DFT results

With r2SCAN, we obtain for P_{i} in Ni5Si2 (Cccm) a ΔM_tot of the cell on adding one P atom of 0.00 μ_B.
With r2SCAN, we obtain for interstitial P in Sc3Zr5N8 (R-3m) a ΔM_tot of the cell on adding one P atom of 0.00 μ_B.